First-principles data

With rev-vdW-DF2, we obtain for the (100) Sn₂Zn₂Sr surface [No. 11] (9.4 Å film) (remark: doubtful) an electronic DOS in a window of about ±0.2 eV centered on the Fermi energy of 0.294 states/eV per atom.

With GGA-PBEsol, we obtain for the (010) Sn₂Al₂La₃ surface [No. 71] (9.1 Å film) an electronic DOS in a window of about ±0.2 eV centered on the Fermi energy of 0.972 states/eV per atom.

With GGA-PBEsol, we obtain for Ti2Au2C [R-3m] an electronic DOS in a window of about ±0.2 eV centered on the Fermi energy of 0.469 states/eV per atom.

Calculations on the (110) TcCaF₆ surface [No. 225] (8.8 Å film) with r²SCAN yield an electronic DOS in a window of about ±0.2 eV centered on the Fermi energy of 1.650 states/eV per atom.

With r²SCAN, we obtain for the (100) GaRhLa surface [No. 129] (10.7 Å film) an electronic DOS in a window of about ±0.2 eV centered on the Fermi energy of 0.792 states/eV per atom.

With r2SCAN+rVV10, we obtain for the (112̄0) Co₂RhLa₆ surface [No. 162] (13.9 Å film) an electronic DOS in a window of about ±0.2 eV centered on the Fermi energy of 0.982 states/eV per atom.

With HSE, we obtain for a (001) film of CaIn2Ir4Sn4 (about 14 Å thick (on the ordered crystal's own axes)) an electronic DOS in a window of about ±0.2 eV centered on the Fermi energy of 0.367 states/eV per atom.

With r²SCAN, we obtain for Al₃CuNi [No. 160] an electronic DOS in a window of about ±0.2 eV centered on the Fermi energy of 0.368 states/eV per atom.

With r²SCAN, we obtain for the (112̄0) GaPdRu₂Sc₄ surface [No. 166] (6.8 Å film) an electronic DOS in a window of about ±0.2 eV centered on the Fermi energy of 0.660 states/eV per atom.

With GGA-PBEsol, we obtain for a (100) surface slab of Zn₂LaMg₂ (about 9 Å thick (on the ordered crystal's own axes), with Sc for the outermost La) an electronic DOS in a window of about ±0.2 eV centered on the Fermi energy of 0.720 states/eV per atom.

With HSE, we obtain for VTi₂Si₂Ge [No. 65] an electronic DOS in a window of about ±0.2 eV centered on the Fermi energy of 0.434 states/eV per atom.

With HSE, we obtain for a (010) film of CaNiAl (about 8 Å thick (on the ordered crystal's own axes), with Pt for the outermost Ni) an electronic DOS in a window of about ±0.2 eV centered on the Fermi energy of 0.335 states/eV per atom.

With HSE, we obtain for the (101̄0) Sn₈Co surface [No. 189] (13.9 Å film) an electronic DOS in a window of about ±0.2 eV centered on the Fermi energy of 0.463 states/eV per atom.

Calculations on the (0001) Ni₃Mg surface [No. 194] (8.2 Å film) with SOGGA yield an electronic DOS in a window of about ±0.2 eV centered on the Fermi energy of 1.207 states/eV per atom, an electron spin polarization in an energy window around EF of -59.44 % and a largest atomic spin magnetic moment of 0.491 μ_B.

Calculations on Sr2AgAl [P21/m] with r2SCAN+SOC yield an electronic DOS in a window of about ±0.2 eV centered on the Fermi energy of 0.611 states/eV per atom.

Calculations on the (11-20) surface of SnGe3 [R-3] (5.2 Å film) with HSE yield an electronic DOS in a window of about ±0.2 eV centered on the Fermi energy of 0.274 states/eV per atom.

With HSE, we obtain for the (100) surface of Ti2Co2Pd [P4/mbm] (10.1 Å film) an electronic DOS in a window of about ±0.2 eV centered on the Fermi energy of 0.599 states/eV per atom.

With HSE, we obtain for the (10-10) surface of PdF3 [P321] (15.6 Å film) an electronic DOS in a window of about ±0.2 eV centered on the Fermi energy of 0.203 states/eV per atom.

With GGA-PBEsol, we obtain for the (101̄0) AlIrLa surface [No. 189] (18.3 Å film) an electronic DOS in a window of about ±0.2 eV centered on the Fermi energy of 0.737 states/eV per atom.

Calculations on In₂AuNi [No. 164] with MS0 yield an electronic DOS in a window of about ±0.2 eV centered on the Fermi energy of 0.394 states/eV per atom and an average band velocity magnitude at EF of 9.108 10⁵ m/s.

With LDA, we obtain for a two-dimensional crystal of SnNbSe₄ [No. 12] (2 layers) an electronic DOS in a window of about ±0.2 eV centered on the Fermi energy of 0.457 states/eV per atom.

Calculations on the (101̄0) InNi₂Mg surface [No. 194] (11.1 Å film) with optB86b-vdW yield an electronic DOS in a window of about ±0.2 eV centered on the Fermi energy of 0.702 states/eV per atom.

With r²SCAN, we obtain for the (110) surface of Pd8ZnIn2 [C2/m] (7.8 Å film) an electronic DOS in a window of about ±0.2 eV centered on the Fermi energy of 0.410 states/eV per atom.

With GGA-PBEsol, we obtain for the (100) InPd₂SrSi surface [No. 129] (6.5 Å film) an electronic DOS in a window of about ±0.2 eV centered on the Fermi energy of 0.503 states/eV per atom.